{"formula": "RbGaGeBr6", "sg": "P312", "xc": "r²SCAN", "mean electronic dielectric constant ε∞": 3.471, "direction-averaged n(0)": 1.863}
{"formula": "Na2GeBr4", "sg": "Cmmm", "xc": "GGA-PBEsol", "bulk modulus B [GPa]": 15}
{"formula": "Cu3Au-type MnPt3", "case": "+1.6% equibiaxial strain in (110)", "expt.": "unstrained MnPt3 (Cu3Au type, Pm-3m): ordered moment 3.64 μB (for Mn, ordered state)", "xc": "WC", "average DOS within approximately ±0.2 eV of the Fermi level [states/eV per atom]": 0.829, "average Fermi velocity [10⁵ m/s]": 4.007, "near-EF spin polarization [%]": 23.09, "largest atomic spin magnetic moment [μ_B]": 3.808}
{"formula": "BaScAgTe3", "sg": "Cmcm", "xc": "r²SCAN", "remark": "doubtful", "static dielectric constant": 22.3}